Calculated properties

* AlN, phosphorus substitutional on nitrogen (P(N)), 1 out of 18: DFT-PBEsol (remark: doubtful: it includes the strain energy of another functional's geometry) substitutional energy 4.2 eV
* trigonal In3GaSe3S (P3m1, No. 156), mercury substitutional on gallium (Hg(Ga)), 1 out of 4: PET-OMat-S (machine-learned potential) (remark: doubtful: it includes the strain energy of another functional's geometry) substitutional energy 0.9 eV